According to HSE06@PBE, AlGaAg2O4 in C2/m, No. 12 (under an applied pressure of 15 GPa) has a theoretical smallest direct gap of 3.116 eV.
At the PBE+D3(BJ) level, CuAgBr2 in P-4m2, No. 115 shows a theoretical smallest direct gap of 0.736 eV.
According to r²SCAN0, TiSi2O6 in C222, No. 21 (-1% isotropic strain within the (001) plane) has a theoretical smallest direct gap of 7.059 eV.
At the PBE0@PBE level, hexagonal germania (+0.75% isotropic strain within the (11-20) plane) shows a theoretical smallest direct gap of 5.878 eV. In experiments on unstrained GeO2 (hexagonal, quartz type, P3121), the band gap is 6.6 eV.